First-principles data

## MgZn2Se3 (Imm2)
strained cells' stresses (r2SCAN+rVV10) results
longitudinal modulus used as AMSET input: 93 GPa

## KBiCu2S3 (P-1)
r2SCAN+rVV10 results
magnetization M: 0.00 μ_B/atom

## Hf2Zr2C3 (C2/m)
r2SCAN results
ΔE_f: -0.95 eV/atom

## La6HfO12 (R-3)
r2SCAN results
mean atomic volume: 16.3 Å³/atom

## Y2AlGe3 (Pnma), (211)-oriented surface
r2SCAN results
γ_surf: 0.90 J/m²

## TaSbO4 (Pnna)
HSE06+D3 results
magnetization M: 0.00 μ_B/atom

## CaNi2Si (P63/mmc)
G₀W₀@r2SCAN results
inelastic lifetime τ of 2 eV electrons in the G0W0 approximation: 5.6 fs
G0W0 electron inelastic mean free path at 2 eV: 3.2 nm
G0W0 electron inelastic mean free path at 5 eV: 0.6 nm
quasihole lifetime at 2 eV from one-shot GW: 3.0 fs
G0W0 hole inelastic mean free path at 2 eV: 0.3 nm

## Zr4Ni2N (Fd-3m)
r2SCAN results
mean atomic volume: 16.1 Å³/atom

## Rh4GeAs3 (Pm)
r2SCAN results
ΔE_f: -0.57 eV/atom

## InTeS (P21/c)
HSE06 results
theoretical minimum vertical gap between the valence and conduction bands: 1.04 eV
theoretical E_gap with SO coupling: 0.48 eV

## rock-salt terbium monosulfide
phonons alone in r2SCAN, at 300 K results
electronic mean free path ℓ at T = 300 K from r²SCAN, with any spin–orbit coupling correction included: 4.7 nm
phonon-limited electrical resistivity at 300 K (r2SCAN, including any spin-orbit correction): 21.86 μΩ-cm

## Ga2SiO5 (Pnnm), temperature: 300, mass of: Si, mass: 72.6
Boltzmann equation in r2SCAN, with Si's mass set to 72.6 results
share of κ_lat due to interband phonon tunnelling at 300 K (r2SCAN, Boltzmann equation, mass substitution on one element): 10.03 %
4-phonon to total scattering rate ratio τ_4ph⁻¹/τ_tot⁻¹ for heat-carrying modes with one element's mass rescaled (phonon BTE, r2SCAN, 300 K): 13.5 %
phonon mean free path at 50% cumulative lattice thermal conductivity at 300 K (BTE, r2SCAN, one element's mass changed): 35.8 nm
lattice thermal conductivity along the a axis at 300 K from the Boltzmann transport equation in r2SCAN with the atomic mass of one element changed: 3.64 W/(m K)
b-axis lattice thermal conductivity at 300 K (BTE, r2SCAN) with the atomic mass of one element changed: 5.88 W/(m K)
lattice thermal conductivity along the c axis at 300 K (BTE, r2SCAN, one element's mass modified): 5.91 W/(m K)